First-principles data

## O₅RuW (Pmma, no. 51), (100) surface, 5.8 Å film
PBEsol results
E_surf: 1.00 J/m2

## AsPdRh (P4/nmm, no. 129), (100) surface, 5.8 Å film
PET-OMat-S (machine-learned potential) results
E_surf: 1.12 J/m2